DFT results

r2SCAN+rVV10//rev-vdW-DF2 run on RuO3(OH) adsorbed on Ru(10-11) (remark: the same calculation in rev-vdW-DF2 missed its lab check; a bond is so stretched that an adsorbate may be little more than its pieces) finished: E_form (ref. Ru(s), H2O(g), H2(g)) = -0.44 eV